Calculated properties

Ag3VSe4 (space group P-43m, No. 215)
functional: r2SCAN+rVV10
elastic shear modulus: 7.6 GPa
tensile modulus: 20.6 GPa
Poisson coefficient: 0.36
volumetric mass density: 5.09 g/cm3
bulk modulus under hydrostatic loading: 24.0 GPa
Ranganathan–Ostoja-Starzewski anisotropy index: 2.2

Sc2HfRh4Zn (space group R-3m, No. 166)
functional: r2SCAN
formation energy: -0.97 eV atom⁻¹

LiCrV2O7 (space group C2)
functional: r2SCAN+U shifted to the HSE06 gap
n(0): 2.16
ε_inf: 4.66
n(589 nm): 2.25
long-wavelength birefringence: 0.121
Δn at 589 nm: 0.129
V-number: 17

Y6Sb2AsTe3 (space group C2/m)
functional: r2SCAN+rVV10
occupied Te 5p band center relative to the Fermi level: -4.24 eV

Mo2GaB (space group P63/mmc, No. 194)
functional: r2SCAN
formation energy: -0.26 eV atom⁻¹

MnPd3Zn (space group Cmcm, No. 63)
functional: r2SCAN
net magnetic moment μ: 0.00 μB per atom

cubic rubidium lead trichloride
functional: r2SCAN+SOC
valence-band spin splitting: 0.00 meV
valence-band spin-splitting constant: 0.00 eV Å
spin-orbit split-off energy of the conduction band: 1.73 eV
magnitude of the conduction-band spin splitting: 0.00 meV
spin-splitting parameter α of the conduction band: 0.00 eV Å

K2UW3O12 (space group R-3m, No. 166)
functional: r2SCAN+U
magnitude of the U spin magnetic moment with spin-orbit coupling: 1.03 μ_B
total spin magnetic moment with spin-orbit coupling: 1.86 μB per formula unit

tellurium(VI) oxide (space group Pnna, No. 52)
functional: r2SCAN+SOC
valence-band spin splitting: 0.00 meV
valence-band spin-splitting constant: 0.00 eV Å
magnitude of the conduction-band spin splitting: 0.00 meV
spin-splitting parameter α of the conduction band: 0.00 eV Å

Rb2ReBr2Cl4 (space group I4/mmm, No. 139)
functional: r2SCAN+rVV10
spacing between the uppermost valence band and the next one of like spin: 0.13 eV

Dy2Al3Ge4 (space group Cmce, No. 64)
functional: r2SCAN
distance between the nearest aluminum and germanium atoms: 2.50 Å
distance between the nearest dysprosium and germanium atoms: 3.04 Å

MnNbOF5·4H2O (space group P21, No. 4)
functional: r2SCAN+U+rVV10
average QTAIM atomic volume of Mn: 10.1 Å³
average QTAIM atomic volume of Nb: 9.0 Å³
average QTAIM atomic volume of O: 17.5 Å³
average QTAIM atomic volume of H: 1.9 Å³
average QTAIM atomic volume of F: 15.4 Å³